| formula | space group | system | theory | result |
|---|---|---|---|---|
| MnP-type VS | - | - | LDA (VWN) | electronic density of states near the Fermi level (within about 0.2 eV) 0.948 states/eV per atom |
| TiPtS2Se2 | P-3m1 | -0.75% biaxial strain in the (11-20) plane | optB88-vdW | V/N 21 Å3/atom |
| HgPbBeSe3 | Cm, No. 8 | - | HSE06 hybrid DFT | calculated lowest direct bandgap 2.181 eV |
| CuAgCs2Br6 | I4/mmm, No. 139 | - | r2SCAN meta-GGA | a-axis length 7.501 Å; c-axis lattice parameter 11.39 Å; density 4.751 g/cm^3; average nearest-neighbor distance 2.706 Å; shortest Cs–neighbor distance in the first coordination shell 3.764 Å; maximum distance from Cs to its first-shell neighbors 3.900 Å |